DFT results

GW (G0W0@PBEsol) run on RbAuSe (Cmcm), +0.8% biaxial strain in the (100) plane finished: calculated smallest direct gap = 3.120 eV
HSE06@PBE run on orthorhombic Ge2BiTaO6 (#38) finished: calculated smallest direct gap = 3.908 eV
HSE06@PBE run on trigonal AlGaN2 (#156), (0001) biaxial strain, ε = +1.2% finished: calculated smallest direct gap = 3.541 eV
LDA run on gamma-GeTe (Pnma), -1% biaxial strain in the (001) plane finished: calculated smallest direct gap = 0.329 eV
GW (G0W0@LDA) run on tausonite (TiSrO3) finished: calculated smallest direct gap = 3.673 eV [observed: smallest direct gap 3.75 eV (cubic perovskite)]
LDA run on rhombohedral GaZnScO4 (#160), in the unit cell of ScZnInO4 finished: calculated smallest direct gap = 1.342 eV
GW (G0W0@PBE) run on trigonal GeSi5C6 (#157), (10-10)-plane biaxial strain: +1%, cell clamped out of plane finished: calculated smallest direct gap = 3.115 eV
PBE run on 2H-AlCuO2 (#194) finished: calculated smallest direct gap = 2.538 eV